DFT results

- CuIr (P-6m2): SevenNet-0 (machine-learned potential) softest optical mode frequency at q = 0 (negative if unstable) 103.3 cm⁻¹
- C15 ScAl2 (Fd-3m), +4.5% biaxial strain in the (001) plane: PBEsol V/N 19.1 Å3/atom
- Ag4Br5Na (C2/m), +2.4% biaxial strain in the (001) plane, other dimensions held: WC conduction-band effective mass 0.21 m0
- Pb4SeTe3 (P-43m): PET-OMat-S+D3(BJ) (machine-learned potential) V/N 45.6 Å3/atom
- Al2CoIr (P4/mmm): PET-OMat-S (machine-learned potential) heat of formation -0.78 eV/atom
- CaRuO2Se (P4/mmm): PBE heat of formation -1.18 eV/atom
- Ba4Y2ScAlSe10 (Cm): r2SCAN V/N 29.6 Å3/atom
- As3Ga4Sb (P-43m), on the lattice of In4SbAs3: PET-OMAD-S (machine-learned potential) softest optical mode frequency at q = 0 (negative if unstable) 77.81 cm⁻¹
- Mn3BPO7 (Cm): PBE+U maximum site-projected spin moment 4.640 μB
- Hg3Sb (Pmmm): PET-OMat-S (machine-learned potential) heat of formation 0.08 eV/atom
- PZnZr (P-62m): SevenNet-l3i5 (machine-learned potential) (remark: without LO-TO splitting) highest-frequency Γ mode without LO–TO splitting 286 cm⁻¹
- As2GaIn3P2 (P-4m2): PBE heat of formation -0.25 eV/atom